Within r2SCAN, Sc₃YO₆ in Ia3̄ is found to have a total magnetic moment per atom of 0.0 Bohr magnetons per atom.
α-antimony(III) oxide was studied in HSE06+D3, where its total magnetic moment per atom equals 0.0 Bohr magnetons per atom.
Within r²SCAN+U, BeGa2O4 in Pnma is found to have a total magnetic moment per atom of 0.0 Bohr magnetons per atom.
SnCdCu₂Te₂S₂ in Fmm2 was studied in HSE06, where its total magnetic moment per atom equals 0.0 Bohr magnetons per atom.
BiSnGa in Pnma was studied in r²SCAN+rVV10, where its total magnetic moment per atom equals 0.0 Bohr magnetons per atom.
Within r2SCAN, Au₃Sc₂Ca in P4/mmm is found to have a total magnetic moment per atom of 0.0 Bohr magnetons per atom.
InNaGeSe₄ in P2₁/c was studied in r²SCAN+rVV10, where its total magnetic moment per atom equals 0.0 Bohr magnetons per atom.
Within HSEsol, tin sesquioxide in P2₁/c is found to have a total magnetic moment per atom of 0.0 Bohr magnetons per atom.
Within r2SCAN, Sc₃SbTe₃ in Pm3̄m is found to have a total magnetic moment per atom of 0.0 Bohr magnetons per atom.
Within revTPSS, Ta3Ru4Cu in Pmmm is found to have a total magnetic moment per atom of 0.0 Bohr magnetons per atom.
Within r²SCAN+U, lithium hexafluoromanganate(IV) in P4₂/mnm (remark: the magnetic order is undecided) is found to have a total magnetic moment per atom of 0.3 Bohr magnetons per atom.
lanthanum zirconate pyrochlore was studied in HSEsol, where its total magnetic moment per atom equals 0.0 Bohr magnetons per atom.